Relaxed structures from a DFT study of Bi on Al's site in InAl3As4 (P-43m)

They can include metastable forms and reference structures, such as a clean host or a free molecule. Learned potentials proposed many of the starting structures, and made any amorphous part.

A periodic cell (Al17As24BiIn6, charge +2), relaxed in r2SCAN:
48
Lattice="-5.7807 -5.7807 5.7807 -5.7807 5.7807 5.7807 -5.7807 0 -11.5614" pbc="T T T"
As -7.418 1.354 -7.13
Al -8.62 -2.83 -5.831
In -5.704 -0.059 -5.715
Al -8.724 2.95 -5.732
As -9.923 -4.421 -4.427
As -7.283 -1.52 -4.253
As -10.07 1.506 -4.264
Bi -11.567 -2.902 -2.892
Al -2.891 -0.02 -2.89
Al -8.611 0.056 -2.928
Al -11.565 2.905 -2.892
Al -5.776 2.881 -2.874
As -7.272 -4.273 -1.5
As -4.273 -1.504 -1.503
As -13.058 1.505 -1.516
As -7.273 1.512 -1.484
As -10.051 4.252 -1.505
As -9.933 -1.369 -1.365
In -5.773 -0.014 -0.005
Al -8.662 2.888 0.01
Al -8.614 -2.944 0.058
In -11.602 0.067 0.073
As -10.049 -4.273 1.532
As -13.053 -1.515 1.519
As -7.279 -1.491 1.512
As -10.038 1.523 1.526
As -4.29 1.51 1.501
As -7.292 4.278 1.501
Al -2.943 -0.042 2.828
Al -5.794 -2.899 2.872
Al -8.674 -0.006 2.89
Al -11.544 2.888 2.911
Al -5.804 2.886 2.868
Al -14.401 -0.043 2.955
As -7.295 -4.273 4.251
As -10.072 -1.49 4.266
As -4.292 -1.516 4.26
As -7.307 1.52 4.256
As -4.285 4.257 4.252
Al -8.734 -2.94 5.721
In -5.738 0.065 5.707
In -5.85 5.728 5.717
In -11.567 -0.01 5.791
Al -8.681 2.889 5.771
As -7.416 -1.365 7.141
As -10.069 1.516 7.269
As -7.293 4.258 7.283
Al -8.737 0.054 8.712

A periodic cell (Al17As24BiIn6), relaxed in r2SCAN:
48
Lattice="-5.7807 -5.7807 5.7807 -5.7807 5.7807 5.7807 -5.7807 0 -11.5614" pbc="T T T"
As -10.082 -1.566 -7.255
As -7.49 1.293 -7.114
Al -8.603 -2.899 -5.801
Al -8.738 2.882 -5.756
In -5.752 -0.052 -5.731
As -9.865 -4.474 -4.439
As -7.277 -1.53 -4.234
As -10.081 1.496 -4.243
Bi -11.566 -2.884 -2.882
Al -2.894 -0.021 -2.891
Al -8.598 0.06 -2.889
Al -11.564 2.899 -2.893
Al -5.776 -2.892 -2.849
As -7.279 -4.289 -1.494
As -4.28 -1.499 -1.488
As -13.047 1.499 -1.542
As -7.24 1.559 -1.512
As -10.05 4.27 -1.516
As -9.827 -1.319 -1.315
In -11.572 0.041 0.037
In -5.801 0 -0.002
Al -8.671 2.895 -0.009
Al -8.591 -2.891 0.057
As -10.026 -4.283 1.498
As -13.04 -1.559 1.474
As -1.515 -1.507 1.511
As -10.062 1.549 1.52
As -4.287 1.495 1.5
As -7.289 4.28 1.488
As -7.267 -1.478 1.563
Al -11.525 -2.889 2.852
Al -5.819 -2.892 2.929
Al -14.376 -0.064 2.897
Al -2.971 -0.068 2.882
Al -8.671 0.043 2.888
Al -5.792 2.892 2.853
As -10.073 -1.48 4.214
As -4.282 4.25 4.236
As -7.321 -4.283 4.28
As -7.286 1.548 4.261
Al -8.754 -2.893 5.727
In -5.77 0.037 5.737
In -5.808 5.734 5.731
In -11.545 -0.01 5.78
Al -8.676 2.896 5.789
As -7.509 -1.325 7.101
As -10.106 1.555 7.289
Al -8.747 0.059 8.666

A periodic cell (Al17As24BiIn6, charge -2), relaxed in r2SCAN:
48
Lattice="-5.7807 -5.7807 5.7807 -5.7807 5.7807 5.7807 -5.7807 0 -11.5614" pbc="T T T"
As -7.619 1.283 -7.121
Al -8.604 -2.867 -5.836
In -5.771 0.031 -5.822
Al -8.75 2.903 -5.773
As -9.764 -4.547 -4.571
As -7.257 -1.505 -4.267
As -10.102 1.522 -4.288
As -13.095 -1.538 -4.2
Al -5.78 -2.884 -2.862
Al -2.897 -0.012 -2.866
Al -8.578 0.134 -2.949
Al -11.55 2.887 -2.892
Bi -11.018 -3.342 -2.404
As -13.065 1.52 -1.573
As -7.267 -4.291 -1.507
As -4.288 -1.499 -1.478
As -7.207 1.586 -1.528
As -10.046 4.257 -1.513
As -9.724 -1.121 -1.27
Al -8.684 -2.908 -0.034
In -5.835 -0.013 0.003
In -11.606 0.072 0.012
Al -8.677 2.875 -0.015
As -10.03 -4.302 1.506
As -13.009 -1.571 1.473
As -7.295 -1.524 1.542
As -1.534 -1.5 1.527
As -10.065 1.541 1.529
As -4.315 1.493 1.476
As -7.293 4.274 1.506
Al -11.477 -2.881 2.862
Al -5.831 -2.902 2.935
Al -3.037 -0.071 2.885
Al -14.393 -0.047 2.881
Al -8.66 0.026 2.892
Al -5.788 2.873 2.88
As -4.307 4.278 4.231
As -7.344 -4.265 4.308
As -4.357 -1.555 4.312
As -10.035 -1.475 4.265
As -7.287 1.519 4.294
In -5.84 5.743 5.732
Al -8.684 -2.806 5.831
In -5.872 -0.054 5.843
In -11.553 -0.005 5.781
Al -8.69 2.894 5.795
As -10.108 1.542 7.292
Al -8.705 -0.002 8.59

A periodic cell (Al17As24BiIn6, charge -1, atomic moments summing to 0.5 μB), relaxed in r2SCAN:
48
Lattice="-5.7807 -5.7807 5.7807 -5.7807 5.7807 5.7807 -5.7807 0 -11.5614" pbc="T T T"
As -7.629 1.25 -7.097
Al -8.597 -2.886 -5.817
In -5.789 -0.002 -5.793
Al -8.755 2.889 -5.751
In -11.588 -0.018 -5.744
As -9.797 -4.538 -4.534
As -7.262 -1.516 -4.245
As -10.089 1.515 -4.242
Al -5.776 -2.89 -2.854
Al -2.905 -0.014 -2.894
Al -8.566 0.114 -2.908
Al -11.559 2.893 -2.88
Bi -11.276 -3.186 -2.619
As -7.286 -4.286 -1.5
As -4.276 -1.504 -1.485
As -13.044 1.505 -1.542
As -7.205 1.586 -1.513
As -10.046 4.279 -1.513
As -9.763 -1.208 -1.307
Al -8.616 -2.864 0.026
In -5.804 -0.008 -0.004
In -11.56 0.059 0.029
Al -8.669 2.896 -0.009
As -10.034 -4.284 1.471
As -13.008 -1.567 1.465
As -1.528 -1.508 1.525
As -10.047 1.546 1.535
As -4.293 1.487 1.487
As -7.284 4.275 1.508
As -7.26 -1.493 1.562
Al -11.485 -2.877 2.858
Al -5.827 -2.919 2.938
Al -14.372 -0.066 2.874
Al -3.033 -0.097 2.888
Al -8.651 0.032 2.905
Al -5.776 2.874 2.874
As -4.287 4.264 4.235
As -7.344 -4.287 4.298
As -4.348 -1.584 4.322
As -10.039 -1.478 4.258
As -7.268 1.523 4.293
In -5.829 5.726 5.726
Al -8.698 -2.85 5.799
In -11.557 -0.01 5.78
Al -8.677 2.886 5.797
As -7.372 -1.459 7.283
As -10.105 1.536 7.292
Al -8.712 0.03 8.64

A periodic cell (Al17As24BiIn6, charge +1, atomic moments summing to 0.5 μB), relaxed in r2SCAN:
48
Lattice="-5.7807 -5.7807 5.7807 -5.7807 5.7807 5.7807 -5.7807 0 -11.5614" pbc="T T T"
As -7.455 1.325 -7.122
Al -8.604 -2.862 -5.819
In -5.726 -0.05 -5.728
Al -8.728 2.92 -5.748
As -9.884 -4.447 -4.442
As -10.07 1.506 -4.256
As -7.274 -1.522 -4.245
Bi -11.555 -2.889 -2.885
Al -5.763 -2.888 -2.861
Al -2.887 -0.016 -2.894
Al -8.6 0.063 -2.911
Al -11.56 2.905 -2.896
As -7.271 -4.277 -1.502
As -4.271 -1.496 -1.497
As -13.047 1.505 -1.534
As -7.251 1.541 -1.503
As -10.045 4.266 -1.515
As -9.873 -1.335 -1.336
In -5.782 -0.001 -0.006
Al -8.662 2.896 -0.004
Al -8.595 -2.914 0.056
In -11.585 0.059 0.055
As -10.032 -4.275 1.511
As -13.043 -1.536 1.494
As -7.264 -1.482 1.536
As -10.043 1.54 1.521
As -4.282 1.507 1.497
As -7.285 4.283 1.492
Al -11.533 -2.889 2.877
Al -5.796 -2.892 2.897
Al -2.952 -0.051 2.852
Al -14.384 -0.05 2.919
Al -8.665 0.023 2.887
Al -5.791 2.893 2.857
As -10.066 -1.48 4.239
As -4.277 4.258 4.238
As -7.301 -4.275 4.26
As -4.289 -1.538 4.28
As -7.287 1.536 4.256
Al -8.736 -2.913 5.72
In -5.746 0.052 5.721
In -5.823 5.735 5.718
In -11.553 -0.005 5.782
Al -8.671 2.896 5.776
As -7.454 -1.344 7.116
As -10.08 1.538 7.275
As -7.288 4.27 7.284
Al -8.733 0.059 8.683

A periodic cell (Al17As24BiIn6, charge -1, atomic moments summing to 0.4 μB), relaxed in r2SCAN with forces of up to 0.17 eV/Å left:
48
Lattice="-5.7807 -5.7807 5.7807 -5.7807 5.7807 5.7807 -5.7807 0 -11.5614" pbc="T T T"
As -10.072 -1.608 -7.262
As -7.443 1.268 -7.2
Al -8.613 -2.955 -5.79
In -5.749 -0.087 -5.803
Al -8.697 2.832 -5.815
As -9.902 -4.461 -4.368
As -7.253 -1.55 -4.275
As -10.06 1.464 -4.283
Bi -11.628 -2.638 -2.867
Al -2.868 -0.034 -2.925
Al -8.549 0.051 -2.925
Al -11.544 2.867 -2.916
As -10.016 4.237 -1.553
As -4.253 -1.521 -1.522
As -13.03 1.469 -1.549
As -7.187 1.552 -1.542
As -9.697 -1.292 -1.306
Al -8.542 -2.926 0.031
In -11.523 -0.008 -0.013
In -5.774 -0.024 -0.031
Al -8.638 2.87 -0.041
As -10.004 -4.324 1.441
As -13.011 -1.59 1.415
As -7.235 -1.5 1.543
As -10.037 1.529 1.491
As -4.269 1.46 1.48
As -7.257 4.263 1.453
Al -11.494 -2.912 2.794
Al -14.357 -0.104 2.835
Al -5.771 2.871 2.827
Al -5.812 -2.916 2.918
Al -2.953 -0.121 2.875
Al -8.651 0.024 2.858
Al -11.531 2.869 2.897
As -10.064 -1.506 4.169
As -13.032 1.457 4.243
As -7.268 1.53 4.227
As -4.267 4.231 4.221
As -7.295 -4.328 4.276
Al -8.757 -2.93 5.682
In -11.517 -0.022 5.744
In -5.765 -0.001 5.711
Al -8.661 2.87 5.764
In -5.756 5.714 5.752
As -7.602 -1.272 6.995
As -10.106 1.547 7.269
As -7.277 4.24 7.268
Al -8.741 0.042 8.649

A periodic cell (Al17As24BiIn6, charge -2), relaxed in r2SCAN with forces of up to 0.20 eV/Å left:
48
Lattice="-5.7807 -5.7807 5.7807 -5.7807 5.7807 5.7807 -5.7807 0 -11.5614" pbc="T T T"
Al -8.725 -0.077 -8.582
As -7.306 1.447 -7.383
As -10.026 -1.619 -7.192
In -5.839 -0.006 -5.856
Al -8.649 2.788 -5.875
Al -8.542 -2.992 -5.782
In -11.567 5.702 -5.736
As -9.87 -4.453 -4.369
As -7.193 -1.57 -4.286
As -4.269 1.407 -4.272
As -10.056 1.516 -4.336
As -13.089 4.236 -4.23
Bi -10.895 -2.244 -2.962
Al -8.758 -0.142 -3.031
Al -2.897 -0.075 -2.873
Al -11.512 2.87 -2.918
As -12.981 1.423 -1.57
As -7.261 1.503 -1.615
As -7.257 -4.335 -1.491
As -10.036 4.24 -1.499
As -4.276 -1.52 -1.433
As -9.346 -1.001 -0.834
In -11.55 -0.038 0.049
In -5.877 -0.015 -0.004
Al -8.646 2.822 -0.033
Al -8.546 -3.006 0.163
As -13.035 -1.612 1.448
As -4.312 1.428 1.517
As -7.282 4.229 1.493
As -10.047 1.522 1.559
As -7.178 -1.582 1.657
Al -11.502 -2.905 2.864
Al -14.373 -0.119 2.882
Al -8.636 -0.01 2.894
Al -5.765 2.868 2.881
Al -5.734 -2.965 3.016
Al -11.516 2.881 2.95
As -10.033 -1.526 4.245
As -7.3 -4.361 4.314
As -7.27 1.512 4.275
As -4.272 4.255 4.264
Al -8.731 -2.969 5.771
In -11.535 -0.058 5.785
In -5.793 -0.048 5.783
Al -8.661 2.857 5.81
As -7.458 -1.463 7.161
As -10.082 1.492 7.298
Al -8.697 -0.018 8.639

A periodic cell (Al17As24BiIn6, charge -2), relaxed in r2SCAN:
48
Lattice="-5.7807 -5.7807 5.7807 -5.7807 5.7807 5.7807 -5.7807 0 -11.5614" pbc="T T T"
As -10.044 -1.62 -7.211
As -7.47 1.265 -7.13
In -5.718 -0.089 -5.8
Al -8.72 2.825 -5.764
Al -8.64 -2.98 -5.667
As -13.033 4.25 -4.274
As -10.017 -4.302 -4.163
As -7.229 -1.523 -4.24
As -10.082 1.446 -4.209
Al -2.835 -0.055 -2.898
Al -8.557 0.027 -2.861
Al -11.562 2.877 -2.852
Al -14.397 -0.059 -2.797
Bi -12.083 -2.307 -2.609
As -4.224 -1.539 -1.485
As -13.035 1.52 -1.452
As -7.178 1.535 -1.509
As -9.982 4.238 -1.542
As -9.702 -1.372 -1.301
Al -8.522 -2.949 0.047
In -11.522 -0.06 -0.027
In -5.755 -0.038 -0.001
Al -8.628 2.861 -0.016
In -17.232 0.001 0.081
As -9.986 -4.34 1.474
As -13.034 -1.586 1.452
As -10.037 1.517 1.504
As -4.254 1.456 1.512
As -7.234 4.262 1.459
As -7.215 -1.518 1.567
Al -11.515 -2.925 2.793
Al -14.37 -0.044 2.818
Al -5.778 -2.917 2.947
Al -2.931 -0.135 2.908
Al -8.64 0.014 2.87
Al -11.517 2.87 2.92
Al -5.77 2.885 2.858
As -10.064 -1.541 4.152
As -7.255 1.524 4.242
As -7.251 -4.361 4.293
As -12.982 1.439 4.284
As -4.298 4.23 4.285
Al -8.753 -2.984 5.649
In -5.744 -0.014 5.735
In -11.439 -0.025 5.781
Al -8.639 2.847 5.816
As -7.744 -1.179 6.826
As -10.04 1.509 7.363

A periodic cell (Al17As24BiIn6, charge -1, atomic moments summing to 0.3 μB), relaxed in r2SCAN:
48
Lattice="-5.7807 -5.7807 5.7807 -5.7807 5.7807 5.7807 -5.7807 0 -11.5614" pbc="T T T"
As -7.565 1.254 -7.099
Al -8.599 -2.901 -5.796
In -5.76 -0.03 -5.768
Al -8.748 2.878 -5.76
As -9.794 -4.521 -4.459
As -7.265 -1.511 -4.244
As -10.087 1.509 -4.243
Bi -11.557 -3.028 -2.88
Al -5.776 -2.887 -2.865
Al -2.893 -0.01 -2.89
Al -8.58 0.091 -2.893
Al -11.565 2.891 -2.89
As -7.272 -4.284 -1.497
As -4.275 -1.498 -1.495
As -13.044 1.509 -1.535
As -7.216 1.574 -1.511
As -10.039 4.273 -1.523
As -9.824 -1.299 -1.374
Al -8.611 -2.861 0.022
In -11.549 0.036 0.009
In -5.797 -0.007 -0.006
Al -8.667 2.9 -0.012
As -10.022 -4.282 1.472
As -13.01 -1.572 1.45
As -1.523 -1.504 1.52
As -10.057 1.544 1.514
As -4.294 1.495 1.5
As -7.288 4.288 1.496
As -7.276 -1.474 1.552
Al -11.506 -2.887 2.842
Al -5.842 -2.89 2.938
Al -14.338 -0.081 2.887
Al -3.012 -0.085 2.891
Al -8.673 0.036 2.892
Al -5.791 2.893 2.865
As -10.067 -1.479 4.229
As -4.294 4.264 4.242
As -7.327 -4.282 4.308
As -4.335 -1.58 4.326
As -7.288 1.543 4.269
Al -8.736 -2.862 5.764
In -11.545 -0.007 5.783
In -5.793 0.031 5.766
Al -8.677 2.9 5.795
In -5.803 5.747 5.756
As -7.512 -1.306 7.158
As -10.127 1.572 7.293
Al -8.763 0.086 8.67

A periodic cell (Al35As48BiIn12, charge +2), relaxed in r2SCAN:
96
Lattice="5.7807 11.5614 5.7807 5.7807 5.7807 -11.5614 -5.7807 11.5614 -5.7807" pbc="T T T"
As 1.51 15.816 -13.06
Al 2.905 14.446 -11.545
In 0.07 17.279 -11.485
Al 2.955 20.178 -11.495
As 4.141 10.213 -10.229
As 1.491 13.079 -10.066
As 4.281 15.84 -10.057
As 7.296 13.083 -10.044
As -1.517 15.82 -10.047
As 1.519 18.847 -10.024
As 4.297 21.637 -10.047
Bi 5.778 8.684 -8.676
Al 0.007 14.454 -8.661
Al 5.784 14.466 -8.668
Al 2.903 17.323 -8.65
Al 5.782 20.215 -8.671
Al 2.887 23.109 -8.655
Al 5.785 25.995 -8.669
Al 2.832 11.611 -8.628
Al 0.005 20.23 -8.648
As 1.503 10.05 -7.282
As -1.493 13.052 -7.305
As 4.265 13.087 -7.296
As 1.504 15.833 -7.278
As 7.286 15.838 -7.281
As 4.268 18.854 -7.289
As 1.504 21.614 -7.276
As 7.267 21.634 -7.294
As 4.268 24.633 -7.295
As 4.155 7.142 -7.146
As 7.417 10.203 -7.123
In 0.016 11.579 -5.772
Al 8.661 14.444 -5.787
Al -2.827 14.49 -5.831
Al 2.888 14.462 -5.768
In 5.768 17.34 -5.788
In 0.009 17.354 -5.787
Al 2.89 20.228 -5.776
Al 8.608 20.174 -5.841
In 5.762 23.127 -5.778
Al 2.888 25.999 -5.781
Al 2.839 8.712 -5.717
In 5.714 11.643 -5.705
As -4.149 12.918 -4.411
As 1.497 7.272 -4.255
As -1.488 10.049 -4.298
As 4.279 10.051 -4.257
As 1.521 13.067 -4.266
As -1.492 15.833 -4.276
As 4.282 15.837 -4.274
As 10.059 15.816 -4.278
As 1.517 18.838 -4.274
As 7.282 18.844 -4.268
As 4.279 21.612 -4.277
As 7.302 13.084 -4.243
Al 2.903 5.779 -2.885
Al 0.009 8.678 -2.885
Al 2.888 11.559 -2.873
Al 0.017 14.449 -2.889
Al 5.766 14.453 -2.876
Al 2.892 17.33 -2.89
Al 8.616 17.274 -2.936
Al -2.824 17.391 -2.931
Al 0.014 20.229 -2.912
Al 5.772 20.229 -2.889
Al 2.892 23.112 -2.901
Al -2.828 11.495 -2.837
As 1.509 4.267 -1.515
As -1.528 7.307 -1.536
As 4.267 7.289 -1.505
As 1.504 10.055 -1.499
As -1.501 13.07 -1.512
As 4.267 13.067 -1.504
As 1.509 15.831 -1.505
As 7.27 15.83 -1.482
As -1.487 18.867 -1.502
As 4.266 18.852 -1.515
As 1.52 21.602 -1.517
In 0.068 5.864 -0.077
Al 2.9 8.68 -0.001
In 0.01 11.561 0.008
In 5.78 11.567 -0.001
Al 2.89 14.447 0.001
In 0.02 17.347 -0.007
In 5.764 17.353 0
Al 2.89 20.22 0
As 4.285 10.054 1.5
As 1.511 13.067 1.508
As 7.292 13.065 1.509
As 4.279 15.832 1.5
As 1.514 18.848 1.513
Al 2.882 11.54 2.873
Al 5.784 14.448 2.873
Al 2.893 17.326 2.878
As 4.263 13.069 4.244
In 5.715 11.498 5.704

A periodic cell (Al35As48BiIn12), relaxed in r2SCAN:
96
Lattice="5.7807 11.5614 5.7807 5.7807 5.7807 -11.5614 -5.7807 11.5614 -5.7807" pbc="T T T"
Al 0.006 14.451 -14.45
As 4.249 13.086 -13.08
As 1.503 15.848 -13.066
In 0.004 11.571 -11.567
Al 2.888 14.457 -11.56
In -0.004 17.309 -11.516
Al 2.95 20.231 -11.511
As 4.075 10.237 -10.232
As 1.487 13.102 -10.064
As 4.286 15.834 -10.063
As 1.512 18.85 -10.054
As -1.523 15.817 -10.028
As 7.294 18.838 -10.042
As 4.31 21.626 -10.026
Bi 5.783 8.652 -8.662
Al -2.873 11.556 -8.682
Al 2.826 11.602 -8.665
Al 5.782 14.447 -8.668
Al 0.007 14.465 -8.682
Al 2.894 17.33 -8.676
Al 0 20.229 -8.669
Al 5.783 20.22 -8.67
Al 2.891 23.118 -8.662
As 1.5 10.049 -7.278
As -1.466 13.065 -7.336
As 4.264 13.066 -7.292
As 1.511 15.834 -7.289
As 7.282 15.83 -7.279
As 4.268 18.843 -7.298
As 1.503 21.613 -7.283
As 7.255 21.617 -7.314
As 4.27 24.639 -7.29
As 4.029 7.097 -7.096
As 7.497 10.253 -7.107
In -0.007 5.791 -5.77
In -0.004 11.567 -5.785
Al 2.887 14.446 -5.777
Al -2.812 14.451 -5.838
Al 8.677 14.456 -5.772
In 0.009 17.342 -5.789
In 5.773 17.34 -5.782
Al 2.9 20.228 -5.785
Al 8.614 20.222 -5.825
Al 2.815 8.662 -5.711
In 5.77 11.612 -5.734
As -4.04 12.886 -4.468
As -1.456 10.015 -4.29
As 4.274 10.049 -4.28
As 1.511 13.056 -4.271
As -1.491 15.837 -4.279
As 4.275 15.828 -4.279
As 10.064 15.846 -4.272
As 1.522 18.836 -4.288
As 7.286 18.837 -4.271
As 4.29 21.615 -4.288
As 1.474 7.268 -4.216
As 7.293 13.096 -4.238
Al 0.002 2.886 -2.89
Al 2.888 5.768 -2.875
Al -0.007 8.656 -2.87
Al -2.819 11.494 -2.895
Al 2.88 11.537 -2.885
Al 0.01 14.445 -2.889
Al 5.748 14.431 -2.872
Al 2.891 17.327 -2.893
Al 8.592 17.264 -2.883
Al -2.811 17.397 -2.89
Al 0.042 20.241 -2.913
Al 5.78 20.225 -2.891
As 1.503 4.264 -1.493
As 4.272 7.287 -1.508
As 1.499 10.042 -1.494
As -1.507 13.067 -1.513
As 4.246 13.051 -1.504
As 1.502 15.836 -1.5
As 7.224 15.792 -1.48
As 4.27 18.841 -1.516
As -1.459 18.905 -1.508
As 1.536 21.599 -1.534
In 0.014 5.829 -0.037
Al 2.898 8.67 0.005
In 0.007 11.567 0.001
In 5.781 11.568 -0.004
Al 2.881 14.443 0.007
Al 8.664 14.445 0.008
In 0.002 17.351 -0.001
Al 2.9 20.222 -0.002
In 0.005 23.083 -0.049
As 1.518 7.287 1.516
As 4.289 10.053 1.503
As 7.288 13.06 1.513
As 4.274 15.828 1.503
As 1.514 18.849 1.509
Al 2.897 11.543 2.895
Al 2.89 17.331 2.888
As 4.271 13.068 4.273

A periodic cell (Al35As48BiIn12, charge -2), relaxed in r2SCAN:
96
Lattice="5.7807 11.5614 5.7807 5.7807 5.7807 -11.5614 -5.7807 11.5614 -5.7807" pbc="T T T"
As 4.261 13.054 -13.053
As 1.49 15.832 -13.073
In 0.007 11.586 -11.585
Al 2.882 14.452 -11.584
In -0.009 17.401 -11.616
Al 2.852 20.177 -11.618
In 5.732 23.117 -11.559
Al 2.884 8.756 -11.521
In 5.677 11.494 -11.49
As 1.501 13.101 -10.082
As -1.497 15.844 -10.067
As 4.276 15.858 -10.085
As 4.267 21.567 -10.056
As 4.252 9.988 -9.978
As 1.489 18.843 -10.033
As 7.291 18.852 -10.043
Al 2.862 11.525 -8.765
Al -2.869 11.577 -8.686
Al 0.013 14.472 -8.724
Al 5.776 14.458 -8.696
Al 2.885 17.348 -8.678
Al 5.785 20.248 -8.671
Al 2.892 23.11 -8.7
Al 8.657 23.13 -8.672
Al 5.777 26.013 -8.675
Bi 6.355 8.257 -8.187
As -1.447 13.087 -7.357
As 4.231 13.073 -7.354
As 1.47 10.08 -7.295
As 1.507 15.838 -7.309
As 7.276 15.844 -7.297
As 4.275 18.855 -7.308
As 10.023 18.89 -7.282
As 1.491 21.634 -7.296
As 7.275 21.619 -7.302
As 4.251 24.638 -7.305
As 3.94 7.122 -7.127
As 7.641 10.452 -7.035
Al -2.817 14.493 -5.891
Al 2.886 2.903 -5.776
In -0.01 5.799 -5.776
Al -2.885 8.671 -5.777
In -0.047 11.553 -5.781
In 5.733 11.636 -5.791
Al 2.877 14.438 -5.817
Al 8.673 14.467 -5.785
In 5.765 17.349 -5.787
In 0.008 17.353 -5.814
Al 2.897 20.243 -5.807
Al 2.78 8.674 -5.749
As -3.953 12.849 -4.583
As -1.478 10.003 -4.251
As 4.27 10.049 -4.311
As 1.498 13.063 -4.304
As 7.273 13.098 -4.26
As 4.254 15.825 -4.296
As -1.489 15.856 -4.298
As 10.047 15.859 -4.272
As 7.266 18.849 -4.293
As 1.521 18.854 -4.307
As 4.282 21.628 -4.303
As 1.469 7.276 -4.223
Al -0.001 2.898 -2.886
Al 2.883 5.759 -2.902
Al -0.017 8.626 -2.859
Al 5.776 8.671 -2.895
Al -2.867 11.546 -2.88
Al 2.866 11.537 -2.922
Al 5.733 14.43 -2.884
Al 0.02 14.453 -2.905
Al 2.883 17.339 -2.904
Al 8.559 17.285 -2.886
Al 5.777 20.234 -2.9
Al 0.063 20.277 -2.921
As 1.473 4.31 -1.499
As 4.26 7.293 -1.527
As 1.501 10.042 -1.521
As -1.465 13.068 -1.533
As 4.22 13.052 -1.522
As 7.202 15.785 -1.491
As 1.493 15.854 -1.507
As -1.436 18.944 -1.53
As 4.262 18.852 -1.524
As 1.536 21.633 -1.527
Al 2.88 8.673 -0.018
In 0.027 11.579 -0.019
In 5.768 11.585 -0.012
Al 2.872 14.457 0.001
As 1.483 7.3 1.459
As 4.279 10.061 1.489
As 7.282 13.073 1.503
As 4.263 15.841 1.501
As 1.49 18.847 1.49
Al 2.978 5.912 2.832
Al 2.903 11.567 2.894
In 5.754 11.564 5.733

A periodic cell (Al35As48BiIn12, charge -1, atomic moments summing to 0.5 μB), relaxed in r2SCAN:
96
Lattice="5.7807 11.5614 5.7807 5.7807 5.7807 -11.5614 -5.7807 11.5614 -5.7807" pbc="T T T"
Al 0.003 14.456 -14.45
As 1.488 15.864 -13.073
As 4.248 13.057 -13.047
In 0.009 11.579 -11.569
Al 2.875 14.461 -11.578
In -0.046 17.36 -11.575
In 5.77 23.137 -11.565
Al 2.887 8.708 -11.536
In 5.722 11.523 -11.519
Al 2.932 20.255 -11.537
As 1.516 13.087 -10.073
As 4.278 15.847 -10.081
As 7.285 18.846 -10.05
As 1.496 18.859 -10.078
As 4.235 10.037 -10.029
As -1.508 15.82 -10.032
As 4.318 21.621 -10.021
Al 2.871 11.54 -8.719
Al -2.871 11.565 -8.681
Al 0.03 14.457 -8.711
Al 5.78 14.453 -8.687
Al 2.883 17.349 -8.697
Al 5.801 20.239 -8.655
Al 2.894 23.123 -8.672
Al 8.665 23.115 -8.664
Bi 6.145 8.332 -8.351
As -1.442 13.075 -7.363
As 1.48 10.068 -7.286
As 4.25 13.07 -7.325
As 1.507 15.848 -7.308
As 7.275 15.836 -7.286
As 4.263 18.856 -7.314
As 10.033 18.868 -7.29
As 1.495 21.623 -7.295
As 7.282 21.615 -7.282
As 4.262 24.645 -7.292
As 3.906 7.089 -7.099
As 7.571 10.368 -7.082
Al -2.805 14.474 -5.892
Al 2.884 2.893 -5.766
In 0 5.792 -5.772
Al -2.879 8.666 -5.776
In -0.025 11.562 -5.787
In 5.753 11.63 -5.758
Al 2.877 14.445 -5.806
Al 8.673 14.46 -5.776
In 0.003 17.35 -5.804
In 5.76 17.351 -5.794
Al 2.895 20.237 -5.798
Al 2.766 8.664 -5.721
As -3.976 12.849 -4.581
As -1.452 9.999 -4.269
As 4.263 10.048 -4.305
As 1.501 13.065 -4.287
As -1.501 15.85 -4.296
As 4.263 15.822 -4.297
As 10.05 15.851 -4.268
As 1.523 18.84 -4.3
As 7.267 18.845 -4.288
As 4.285 21.62 -4.295
As 1.453 7.271 -4.199
As 7.282 13.099 -4.242
Al 0.001 2.894 -2.884
Al 2.886 5.766 -2.891
Al 5.777 8.673 -2.908
Al -2.841 11.511 -2.916
Al 2.868 11.537 -2.906
Al 5.727 14.422 -2.876
Al 0.001 14.453 -2.902
Al 2.893 17.331 -2.9
Al 8.542 17.26 -2.888
Al -2.798 17.452 -2.92
Al 5.777 20.228 -2.893
Al 0.058 20.259 -2.922
Al -0.022 8.63 -2.84
As 1.49 4.294 -1.502
As 4.266 7.297 -1.525
As 1.492 10.049 -1.506
As 4.225 13.045 -1.511
As -1.52 13.082 -1.531
As 1.495 15.844 -1.509
As 7.2 15.764 -1.485
As 4.266 18.843 -1.514
As -1.44 18.935 -1.518
As 1.541 21.607 -1.533
Al 2.888 8.676 -0.009
In -0.003 11.584 -0.02
In 5.777 11.577 -0.008
Al 2.875 14.454 0.003
As 1.501 7.295 1.481
As 4.284 10.059 1.497
As 7.284 13.066 1.513
As 4.268 15.836 1.502
As 1.508 18.849 1.506
Al 2.891 11.556 2.891
In 5.76 11.529 5.718
